Computed values

DFT-r2SCAN predicts that SnGe2SiSe8 (space group P-4) has a formation energy per atom of -0.38 eV per atom. PET-OMat-S (machine-learned potential) predicts that Pt5Sn (space group P-62m) has a formation energy per atom of -0.19 eV per atom. DFT-HSE06 predicts that Ti3Zn2Ga (space group P4/mmm) (remark: doubtful: it includes the strain energy of another functional's geometry) has a formation energy per atom of -0.28 eV per atom. PET-MAD-S 1.6 (machine-learned potential) predicts that Sc3Ru2Cu (space group P4/mmm) has a formation energy per atom of -0.56 eV per atom. DFT-r2SCAN gives Lu8Si5C (space group I-4) a formation energy per atom of -0.67 eV per atom. DFT-PBEsol predicts that Rb3As (space group Fm-3m) has a formation energy per atom of -0.23 eV per atom. DFT-PBEsol predicts that TiPtGa (space group P63/mmc) has a formation energy per atom of -0.86 eV per atom. PBEsol+D3 predicts that RbMgN3O6 (space group R3) has a formation energy per atom of -1.19 eV per atom. rev-vdW-DF2 gives Mg2Cd4S3Se3 (space group Cm) (remark: doubtful: it includes the strain energy of another functional's geometry) a formation energy per atom of -0.83 eV per atom. mBEEF gives TaAl2 (space group P4/nmm) a formation energy per atom of 0.31 eV per atom. DFT-HSE06 predicts that ordered Mg0.6Zn0.4O (space group C2/m) has a formation energy per atom of -2.25 eV per atom. r2SCAN+D3(BJ) predicts that AsSeF (space group P21/m) has a formation energy per atom of -1.01 eV per atom. DFT-HSE06 predicts that cubic antiperovskite Ca3SnO (remark: doubtful: it includes the strain energy of another functional's geometry) has a formation energy per atom of -1.68 eV per atom. DFT-HSE06 gives TiWGe4 (space group F222) a formation energy per atom of -0.14 eV per atom. DFT-HSE06 predicts that Sn3GeSi10 (space group R3m) (remark: doubtful: it includes the strain energy of another functional's geometry) has a formation energy per atom of 0.12 eV per atom. vdW-DF-cx gives ordered LiMg0.5Zn0.5 (space group Fm-3m) a formation energy per atom of -0.08 eV per atom. DFT-HSE06 predicts that SrCaSc2P2O2 (space group Pm) has a formation energy per atom of -2.24 eV per atom. r2SCAN+rVV10 predicts that Mg3RuNi2In3 (space group P-62m) has a formation energy per atom of -0.03 eV per atom. DFT-PBEsol predicts that LiGaSiSe4 (space group I-4) has a formation energy per atom of -0.69 eV per atom. MACE-MPA-0 (machine-learned potential) predicts that NiAl2 (space group P-62m) has a formation energy per atom of -0.46 eV per atom. r2SCAN+SOC gives VNbP2 (space group Pmc21) a formation energy per atom of -0.89 eV per atom. optPBE-vdW predicts that La2YF3Br6 (space group C2/m) has a formation energy per atom of -2.95 eV per atom. DFT-PBEsol gives rocksalt CaO a formation energy per atom of -3.07 eV per atom. Measurements on CaO (Fm-3m) find a formation enthalpy of -635.09 kJ/mol. DFT (LDA) gives Sr2ZnSe2F2 (space group P-4m2) a formation energy per atom of -2.74 eV per atom.